First-principles data

## B3PN2 (space group Cmcm, No. 63)
r²SCAN results
remark: doubtful: it includes the strain energy of another functional's geometry
ΔEf: -0.66 eV atom⁻¹

## Zn2SbTe (space group P-6m2, No. 187)
MACE-MPA-0 (machine-learned potential) results
V/N: 23.7 A^3/atom